DFT results

| crystal | symmetry | system | method | remark | result |
|---|---|---|---|---|---|
| HgCuO | Cmme | in the InCuO lattice | PBEsol | - | average nearest-neighbour interatomic distance 1.988 Å; mean Hg-site bond distance (CN = 2) 2.345 Å |
| tetragonal lead titanium oxide | - | [110] axis strained by +1.5%, remaining dimensions unchanged | PBE | - | average nearest-neighbour interatomic distance 1.996 Å; minimum first-shell distance around Ti 1.742 Å; longest Ti–X distance (X = first-shell neighbor) 1.742 Å |
| InSn | P63/mmc | +1% biaxial strain in the (11-20) plane, other dimensions held | PBEsol | - | average nearest-neighbour interatomic distance 3.065 Å; minimum first-shell distance around Sn 3.065 Å; longest Sn–X distance (X = first-shell neighbor) 3.065 Å |
| Ge3Si7 | R3m | (0001) biaxial strain, ε∥ = +3%, ε⊥ = 0 | PBE | - | average nearest-neighbour interatomic distance 2.421 Å; minimum first-shell distance around Si 2.382 Å; longest Si–X distance (X = first-shell neighbor) 2.465 Å |
| InB2N3 | - | two-dimensional crystal, in-plane uniaxial ε = +1.5%, ⊥ shortest lattice translation | LDA | - | average nearest-neighbour interatomic distance 1.555 Å; height difference Δz between the highest and lowest atoms 0.000 Å; minimum first-shell distance around In 2.010 Å; longest In–X distance (X = first-shell neighbor) 2.012 Å; transverse in-plane strain ε_trans -0.611 % |
| SnC (tin monocarbide) | P63mc | [1-100] axis strained by +3%, remaining dimensions unchanged | PBEsol | - | average nearest-neighbour interatomic distance 2.191 Å; minimum first-shell distance around Sn 2.188 Å; longest Sn–X distance (X = first-shell neighbor) 2.212 Å |
| Mn4Ir3RhSi4 | Pm | [010] axis strained by -2.4%, remaining dimensions unchanged | PBE | - | average nearest-neighbour interatomic distance 2.428 Å; minimum first-shell distance around Ir 2.334 Å; longest Ir–X distance (X = first-shell neighbor) 2.442 Å |
| Al4Ta3C6 | R-3m | in the Al4Hf3C6 lattice | PBEsol | - | average nearest-neighbour interatomic distance 2.094 Å; mean Ta-site bond distance (CN = 6) 2.299 Å |
| KGeI3 (potassium germanium triiodide) | R3m | in the TlGeI3 lattice | r2SCAN | - | average nearest-neighbour interatomic distance 2.938 Å; mean K-site bond distance (CN = 3) 3.714 Å |
| B6P5N | Cm | +1.5% shear, axes [100] and [010] | r2SCAN | - | average nearest-neighbour interatomic distance 1.800 Å; minimum first-shell distance around B 1.638 Å; longest B–X distance (X = first-shell neighbor) 1.926 Å |
| GaInAsSb | P3m1 | (0001) biaxial strain, ε∥ = +1.5%, ε⊥ = 0 | PBE | - | average nearest-neighbour interatomic distance 2.655 Å; minimum first-shell distance around Sb 2.694 Å; longest Sb–X distance (X = first-shell neighbor) 2.887 Å |
| MnBi2Te4 | - | sheet, +1.5% biaxial strain in its plane | PBEsol | - | average nearest-neighbour interatomic distance 2.971 Å; height difference Δz between the highest and lowest atoms 10.60 Å; minimum first-shell distance around Te 2.898 Å; longest Te–X distance (X = first-shell neighbor) 3.026 Å |
| pyrite-type copper disulphide | - | [111] axis strained by -3%, remaining dimensions unchanged | r2SCAN | - | average nearest-neighbour interatomic distance 2.143 Å; minimum first-shell distance around Cu 2.413 Å; longest Cu–X distance (X = first-shell neighbor) 2.441 Å |
| SnGe3Te4 | C2/m | [001] axis strained by +1.6%, remaining dimensions unchanged | PBEsol | - | average nearest-neighbour interatomic distance 2.963 Å; minimum first-shell distance around Ge 2.936 Å; longest Ge–X distance (X = first-shell neighbor) 3.055 Å |
| HfZrO4 (hafnium zirconate) | P-4m2 | (001) biaxial strain, ε∥ = +1.6%, ε⊥ = 0 | PBE | - | average nearest-neighbour interatomic distance 2.085 Å; minimum first-shell distance around Hf 2.080 Å; longest Hf–X distance (X = first-shell neighbor) 2.080 Å |
| low-temperature argyrodite Ag8SnSe6 | - | +3.6% shear, axes [010] and [001] | PBE | - | average nearest-neighbour interatomic distance 2.607 Å; minimum first-shell distance around Ag 2.556 Å; longest Ag–X distance (X = first-shell neighbor) 3.675 Å |
| CsRbSnBr2Cl4 | I-4m2 | +4.5% shear strain between [100] and [001] | PBE | - | average nearest-neighbour interatomic distance 2.795 Å; minimum first-shell distance around Cl 2.484 Å; longest Cl–X distance (X = first-shell neighbor) 2.485 Å |
| Fe9CoPtPd | Pm | [001] axis strained by +1.6%, remaining dimensions unchanged | PBEsol | - | average nearest-neighbour interatomic distance 2.465 Å; minimum first-shell distance around Pd 2.472 Å; longest Pd–X distance (X = first-shell neighbor) 3.160 Å |
| Co4GeSi3 | P21 | +4.5% shear, axes [100] and [010] | PBEsol | - | average nearest-neighbour interatomic distance 2.297 Å; minimum first-shell distance around Ge 2.313 Å; longest Ge–X distance (X = first-shell neighbor) 2.829 Å |
| PtCuAl2 | P2/m | +3% biaxial strain in the (001) plane, other dimensions held | PBEsol | - | average nearest-neighbour interatomic distance 2.625 Å; minimum first-shell distance around Pt 2.625 Å; longest Pt–X distance (X = first-shell neighbor) 2.916 Å |
| MgZnSSe | P3m1 | [0001] axis strained by +1.6%, remaining dimensions unchanged | PBEsol | - | average nearest-neighbour interatomic distance 2.412 Å; minimum first-shell distance around Se 2.457 Å; longest Se–X distance (X = first-shell neighbor) 2.605 Å |
| YAl5N6 | P3m1 | (11-20) biaxial strain, ε∥ = +4.5%, ε⊥ = 0 | PBE | - | average nearest-neighbour interatomic distance 1.995 Å; minimum first-shell distance around Y 2.161 Å; longest Y–X distance (X = first-shell neighbor) 2.471 Å |
| WMoSe2Te2 | P3m1 | (0001) biaxial strain, ε∥ = +2%, ε⊥ = 0 | rev-vdW-DF2 | - | average nearest-neighbour interatomic distance 2.628 Å; minimum first-shell distance around Se 2.573 Å; longest Se–X distance (X = first-shell neighbor) 2.578 Å |
| YInSnMoS8 | I-4m2 | in the YInGeMoS8 lattice | PBEsol | - | average nearest-neighbour interatomic distance 2.339 Å; mean Sn-site bond distance (CN = 4) 2.398 Å |
| NaLaVO4 | I4mm | +5.4% shear, axes [001] and [100] | PBE | - | average nearest-neighbour interatomic distance 2.049 Å; minimum first-shell distance around O 1.842 Å; longest O–X distance (X = first-shell neighbor) 2.337 Å |
| clinopyroxene magnesium metagermanate | - | - | PBEsol | doubtful | average nearest-neighbour interatomic distance 1.805 Å; minimum first-shell distance around Ge 1.714 Å |
| BaSrSbCl | P4/mmm | in the BaSrAsCl lattice | PBEsol | - | average nearest-neighbour interatomic distance 3.154 Å; mean Sb-site bond distance (CN = 6) 3.159 Å |
| InGaY2N4 | P-42m | (100) biaxial strain, ε∥ = +1.5%, ε⊥ = 0 | PBE | - | average nearest-neighbour interatomic distance 2.134 Å; minimum first-shell distance around Y 2.265 Å; longest Y–X distance (X = first-shell neighbor) 2.265 Å |
| SnGeC2O8 | Cmm2 | in the SnGeSi2O8 lattice | PBE | - | average nearest-neighbour interatomic distance 1.462 Å; mean C-site bond distance (CN = 6) 1.869 Å |
| ZrTi3Si8 | Amm2 | [100] axis strained by +1.5%, remaining dimensions unchanged | r2SCAN | - | average nearest-neighbour interatomic distance 2.519 Å; minimum first-shell distance around Si 2.368 Å; longest Si–X distance (X = first-shell neighbor) 3.183 Å |
| Al3InP4 | P-43m | in the InGa3P4 lattice | PBEsol | - | average nearest-neighbour interatomic distance 2.387 Å; mean Al-site bond distance (CN = 4) 2.370 Å |
| YGaAlN3 | I4mm | in the YScAlN3 lattice | PBEsol | - | average nearest-neighbour interatomic distance 2.021 Å; average distance from the Ga site to its first coordination shell 1.907 Å |